| formula | case | functional | remark | result |
|---|---|---|---|---|
| otherwise H-terminated Si(110) | reaction SiHCl3(g) → SiHCl2* + Cl* (dissociative adsorption) at two top atoms that face each other across a trough (bare Si and bare Si), 1.25 nm² cell | transition-state theory on r2SCAN+rVV10 | this method missed its lab check on barriers | log10 of the rate in s⁻¹ per unoccupied site for gas-phase reactant at 1 Torr crossing the barrier at 400 °C 0.2; log10 of the rate in s⁻¹ per unoccupied site for gas-phase reactant at 1 Torr crossing the barrier at 600 °C 0.6; log10 of the rate in s⁻¹ per unoccupied site for gas-phase reactant at 1 Torr crossing the barrier at 800 °C 0.8; log10 of the rate in s⁻¹ per unoccupied site for gas-phase reactant at 1 Torr crossing the barrier at 1000 °C 1.0; log10 of the surface reaction rate constant in s⁻¹, starting from the adsorbed state, at 400 °C 9.2; log10 of the surface reaction rate constant in s⁻¹, starting from the adsorbed state, at 600 °C 9.9 |
| Ge(111), with one H on each top Ge atom | etch step (*Ge)GeCl3 + HCl(g) → *GeH + GeCl4(g) (HCl breaking the last Ge-Ge back bond), 1.25 nm² cell | transition-state theory on rev-vdW-DF2//r2SCAN+rVV10 | r2SCAN+rVV10 missed its lab check on barriers | log10 of the forward rate per vacant site (s⁻¹) from the gas at a reactant partial pressure of 1 Torr and 25 °C -28.1; log10 of the forward rate per vacant site (s⁻¹) from the gas at a reactant partial pressure of 1 Torr and 250 °C -14.9; log10 of the forward rate per vacant site (s⁻¹) from the gas at a reactant partial pressure of 1 Torr and 600 °C -7.7; log10 k (k in s⁻¹, reaction from the adsorbed state, 25 °C) -22.6; log10 k (k in s⁻¹, reaction from the adsorbed state, 250 °C) -8.0 |
| hydroxylated α-cristobalite SiO2(101) (4.9 OH/nm², single silanols) | etch step (*O)3Si(NH2) + HCl(g) → (*O)3SiCl + NH3(g) (HCl replacing NH2), 1.63 nm² cell | transition-state theory on HSE06-D3(BJ)//r2SCAN+rVV10 with a ωB97M-V cluster correction | r2SCAN+rVV10 missed its lab check on barriers; a higher saddle may lie on the way; the saddle covers only a later part of the step | log10 of the forward rate per vacant site (s⁻¹) from the gas at a reactant partial pressure of 1 Torr and 25 °C 1.3; log10 of the forward rate per vacant site (s⁻¹) from the gas at a reactant partial pressure of 1 Torr and 250 °C 1.9; log10 of the forward rate per vacant site (s⁻¹) from the gas at a reactant partial pressure of 1 Torr and 600 °C 2.2; log10 k (k in s⁻¹, reaction from the adsorbed state, 25 °C) 1.7; log10 k (k in s⁻¹, reaction from the adsorbed state, 250 °C) 6.7; log10 k (k in s⁻¹, reaction from the adsorbed state, 600 °C) 9.5 |
| (0001) surface of β-Si3N4 covered with NH2 (6.0 nm⁻²) and NH (6.0 nm⁻²) | reaction N-AlMeCl* + N2H4 → N-AlCl(NHNH2)* + CH4 (co-reactant's ligand exchange; following N-H* + AlMe2Cl → N-AlMeCl* + CH4; the grafted Al is bonded to one N and two NH2 of the surface), 1.50 nm² cell | transition-state theory on r2SCAN+rVV10 | this method missed its lab check on barriers | log10 of the gas-surface reaction rate per available site (s⁻¹) at a reactant partial pressure of 1 Torr and 100 °C -8.5; log10 of the gas-surface reaction rate per available site (s⁻¹) at a reactant partial pressure of 1 Torr and 200 °C -6.5; log10 of the gas-surface reaction rate per available site (s⁻¹) at a reactant partial pressure of 1 Torr and 300 °C -5.1; log10 of the gas-surface reaction rate per available site (s⁻¹) at a reactant partial pressure of 1 Torr and 400 °C -4.1; base-10 logarithm of the forward reaction rate constant (s⁻¹) from the adsorbed complex at 100 °C -5.3; base-10 logarithm of the forward reaction rate constant (s⁻¹) from the adsorbed complex at 200 °C -1.8 |
| diamond(100)-(2×1), with one F on each dimer atom | etch step (*C)2(*CF)CF + HF(g) → (*C)(*CF)CF2 + *CH (HF breaking the C-C back bond), 1.01 nm² cell | transition-state theory on r2SCAN+rVV10 | this method missed its lab check on barriers | log10 of the forward rate per vacant site (s⁻¹) from the gas at a reactant partial pressure of 1 Torr and 25 °C -109.7; log10 of the forward rate per vacant site (s⁻¹) from the gas at a reactant partial pressure of 1 Torr and 250 °C -61.6; log10 of the forward rate per vacant site (s⁻¹) from the gas at a reactant partial pressure of 1 Torr and 600 °C -35.9; log10 k (k in s⁻¹, reaction from the adsorbed state, 25 °C) -103.4 |
| amorphous Si2N2O with 1.7 NH2, 3.4 OH and 3.4 NH per nm² | etch step (*N)(*O)2Si(NH2) + H2O(g) → (*N)(*O)2Si(OH) + NH3(g) (H2O replacing NH2), at the Si that starts bonded to O at 1.63, O at 1.64, N at 1.71 and N at 1.72 Å, whose 1.71 Å bond breaks, 1.18 nm² cell | transition-state theory on HSE06-D3(BJ)//r2SCAN+rVV10 | r2SCAN+rVV10 missed its lab check on barriers; its edge-sharing tetrahedra may be unusually reactive; one patch of a glass that a learned potential made; one site of one small amorphous model; the surface is metastable, as it has a lower form | log10 of the forward rate per vacant site (s⁻¹) from the gas at a reactant partial pressure of 1 Torr and 250 °C -4.1; log10 of the forward rate per vacant site (s⁻¹) from the gas at a reactant partial pressure of 1 Torr and 600 °C -1.8; log10 k (k in s⁻¹, reaction from the adsorbed state, 25 °C) -10.1; log10 k (k in s⁻¹, reaction from the adsorbed state, 250 °C) -0.2; log10 k (k in s⁻¹, reaction from the adsorbed state, 600 °C) 5.0 |
| α-Al2O3(0001), hydroxylated, 15.3 bridging OH groups/nm² | reaction Ni(CO)4 → Ni(CO)3* + CO (neutral ligand's displacement), 1.37 nm² cell | transition-state theory on RPBE//r2SCAN+rVV10 | not checked against measurements | log10 of the rate in s⁻¹ per unoccupied site for gas-phase reactant at 1 Torr crossing the barrier at 100 °C -16.9; log10 of the rate in s⁻¹ per unoccupied site for gas-phase reactant at 1 Torr crossing the barrier at 200 °C -12.7; log10 of the rate in s⁻¹ per unoccupied site for gas-phase reactant at 1 Torr crossing the barrier at 300 °C -9.9; log10 of the rate in s⁻¹ per unoccupied site for gas-phase reactant at 1 Torr crossing the barrier at 400 °C -8.0 |
| GaAs(110) surface without adsorbates | reaction WF6 → WF5* + F* (dissociative adsorption), 1.35 nm² cell | transition-state theory on rev-vdW-DF2//r2SCAN+rVV10 | r2SCAN+rVV10 missed its lab check on barriers | log10 of the rate in s⁻¹ per unoccupied site for gas-phase reactant at 1 Torr crossing the barrier at 100 °C -5.2; log10 of the rate in s⁻¹ per unoccupied site for gas-phase reactant at 1 Torr crossing the barrier at 200 °C -3.9; log10 of the rate in s⁻¹ per unoccupied site for gas-phase reactant at 1 Torr crossing the barrier at 300 °C -3.0; log10 of the rate in s⁻¹ per unoccupied site for gas-phase reactant at 1 Torr crossing the barrier at 400 °C -2.4; log10 of the surface reaction rate constant in s⁻¹, starting from the adsorbed state, at 100 °C 3.3; log10 of the surface reaction rate constant in s⁻¹, starting from the adsorbed state, at 200 °C 5.3 |
| Si0.5Ge0.5(100) 2×1 with a single F bonded to each dimer atom | etch step F2(g) → F (on a further Ge) + F (on a further Si), with the surface's Si-Ge and Ge-F parted, and Ge-F formed (the first reaction of F2 near the Si-Si back bond of (*Si)SiF3; once the site has reacted with 2 F2), near the site: one Si atom starts bonded to Si at 2.34, Si at 2.36, Si at 2.38, Ge at 2.40 Å, 1.22 nm² cell | transition-state theory on r2SCAN+rVV10 | this method missed its lab check on barriers; another bond may react more easily; one random arrangement of the alloy; the saddle may be that of another motion | base-10 logarithm of the forward rate per unoccupied site in s⁻¹, from the gas at 1 Torr, 250 °C 4.6; base-10 logarithm of the forward rate per unoccupied site in s⁻¹, from the gas at 1 Torr, 600 °C 4.2; log10 of the surface reaction rate constant in s⁻¹ at 25 °C, from the adsorbed state 11.7; log10 of the surface reaction rate constant in s⁻¹ at 250 °C, from the adsorbed state 12.0 |